First-principles data

bare wurtzite ZnO(10-10) surface, Mo atom (bonded to 6 F, and to O of the surface) of intact adsorbed MoF6, coverage 0.75 per nm² / r2SCAN ΔSCF on r2SCAN+rVV10 geometries (remark: not checked against measurements; at best metastable, as a reacted form is lower; a bond of the surface opens; less sure, as electrons probably drifted into a level that the hole pulls down; less sure for a transition metal in a compound) / ΔBE(Mo 3d5/2) vs. gas-phase MoF$_6$ (reference Mo bonded to 6 F): -4.62 eV / final-state effect on the Mo 3d5/2 core-electron binding energy shift from Mo bonded to 6 F in gaseous MoF$_6$: -2.96 eV